At the transition-state theory on r²SCAN+rVV10 (no better than guessing on published processes) level, the initial uptake of tetraisopropoxohafnium after the inhibitor (dimethylamino)trimethylsilane (100 Pa; a full layer wherever it stays) on clean (111) surface of copper in comparison with amorphous SiO₂ bearing 4.1 OH per square nanometer (precursor pressure of 10 Pa) (remark: this method missed its lab check on sticking probabilities; first steps on ideal surfaces, not a film's selectivity; one patch of a glass that a learned potential made; the slab has a lower form; this approach missed its lab check on selectivity; uptake on Cu(111) may be too high; uptake on SiO2 may be too high) shows a log10(R_Cu(111)/R_SiO₂) for uptake at 150 °C of 14.8 and a log10(R_Cu(111)/R_SiO₂) for uptake at 250 °C of 13.9.